DFT results

We ran PET-OMAD-S (machine-learned potential) on HfMoN2 (P-3m1) and found that its formation energy from the elements is -1.01 eV/atom.
We ran GGA-PBE on CaYAlO4 (I4mm) and found that its formation energy from the elements is -3.21 eV/atom.
When orthorhombic ordered Ta0.5Nb0.5Mo (Cmm2, #35) is calculated with GGA-PBE (remark: doubtful: it includes the strain energy of another functional's geometry), the formation energy from the elements is -0.05 eV/atom.
When tetragonal Ag4Cd8Eu (I4/mmm, #139) is calculated with PBE+U, the formation energy from the elements is -0.16 eV/atom.
We ran GGA-PBEsol on orthorhombic AuBiNb2O6 (Pmm2, #25) and found that its formation energy from the elements is -1.90 eV/atom.
When orthorhombic AlAs2B (Amm2, #38) is calculated with DFT-LDA, the formation energy from the elements is 0.41 eV/atom.
When Mn6SnGeC2 (P4/mmm) is calculated with SevenNet-0 (machine-learned potential), the formation energy from the elements is -0.12 eV/atom.
We ran MACE-MPA-0 (machine-learned potential) on trigonal HfO6TaZr (P-3m1, #164) (P-3m1 configuration, 0% heteroatomic pairs) and found that its formation energy from the elements is -3.24 eV/atom.
We ran RPBE on cubic Ru2Ta (Fd-3m, #227) (remark: doubtful: it includes the strain energy of another functional's geometry) and found that its formation energy from the elements is -0.06 eV/atom.
When orthorhombic Fe4Si4Tm3 (Immm, #71) is calculated with GGA-PBE, the formation energy from the elements is -0.58 eV/atom.
We ran GGA-PBE on tetragonal FeMnPd2 (P4/mmm, #123) (remark: not the ground state; doubtful) and found that its formation energy from the elements is -0.07 eV/atom.
We ran SevenNet-l3i5 (machine-learned potential) on orthorhombic CsLaO6Zr2 (Amm2, #38) and found that its formation energy from the elements is -3.08 eV/atom.
We ran DFT-LDA on 4H-stannic sulfide (remark: doubtful: it includes the strain energy of another functional's geometry) and found that its formation energy from the elements is -0.52 eV/atom. Measurements on SnS2 (P-3m1) find a formation enthalpy of -40 kcal/mol (298 K).
When orthorhombic GeHf2O8Zr (Pmm2, #25) is calculated with SevenNet-l3i5 (machine-learned potential), the formation energy from the elements is -2.85 eV/atom.
When tetragonal GaSSeTl (P4/mmm, #123) is calculated with GGA-PBE, the formation energy from the elements is -0.23 eV/atom.
When monoclinic ordered Sn0.25Ge0.375Si0.375 (Pm, #6) is calculated with PET-OMAD-S (machine-learned potential), the formation energy from the elements is 0.09 eV/atom.
When tetragonal Ru2TiW (P4/mmm, #123) is calculated with MS2, the formation energy from the elements is -0.29 eV/atom.
When monoclinic Mn3Nd2O14Sb3 (C2/m, #12) is calculated with PBE+U, the formation energy from the elements is -2.45 eV/atom.
When orthorhombic Na2Se2Zn (Ibam, #72) is calculated with GGA-PBE, the formation energy from the elements is -0.94 eV/atom.
We ran PET-OMAD-S (machine-learned potential) on monoclinic ordered PbI0.25Br1.75 (Cm, #8) and found that its formation energy from the elements is -0.97 eV/atom.
We ran revPBE on La2AlLuO6 (P3m1) (remark: doubtful: it includes the strain energy of another functional's geometry) and found that its formation energy from the elements is -2.94 eV/atom.
When monoclinic Cu2IrNi (Cm, #8) is calculated with SevenNet-0 (machine-learned potential), the formation energy from the elements is 0.07 eV/atom.
When B2 NbRu (Pm-3m, #221) is calculated with SevenNet-l3i5 (machine-learned potential), the formation energy from the elements is -0.18 eV/atom.
We ran r2SCAN+rVV10+SOC on trigonal C3GeSn4 (P3m1, #156) (remark: doubtful: it includes the strain energy of another functional's geometry) and found that its formation energy from the elements is 0.74 eV/atom.
We ran GGA-PBE on a 2D slab of MoRe2S5Se and found that its formation energy from the elements is -0.48 eV/atom.
We ran AM05+SOC on hexagonal ordered Sn0.5Ge0.5 (P63mc, #186) (remark: doubtful: it includes the strain energy of another functional's geometry) and found that its formation energy from the elements is 0.05 eV/atom.
When monoclinic Sb2SeTe2 (C2/m, #12) is calculated with PBE+D3(BJ), the formation energy from the elements is -0.12 eV/atom.
We ran GGA-PBE on tetragonal thallium antimony ditelluride (P4/mmm, #123) (remark: doubtful: it includes the strain energy of another functional's geometry) and found that its formation energy from the elements is 0.10 eV/atom.
When rhombohedral copper antimony disulphide (R3m, #160) is calculated with SevenNet-l3i5 (machine-learned potential), the formation energy from the elements is -0.06 eV/atom. Experiment gives CuSbS2 (Pnma) a formation enthalpy of -119 kJ/mol (298 K, EMF).
When tetragonal BaO6SnSrTi (P4mm, #99) is calculated with GGA-PBEsol, the formation energy from the elements is -2.77 eV/atom.
We ran GGA-PBEsol on rutile-type tungsten(IV) oxide (remark: doubtful: it includes the strain energy of another functional's geometry) and found that its formation energy from the elements is -1.94 eV/atom. Measurements on WO2 (P21/c) find a formation enthalpy of -589.5 kJ/mol (298.15 K).
When rhombohedral ordered Sc0.5In0.5N (R-3m, #166) is calculated with r2SCAN meta-GGA (remark: doubtful: it includes the strain energy of another functional's geometry), the formation energy from the elements is -1.03 eV/atom.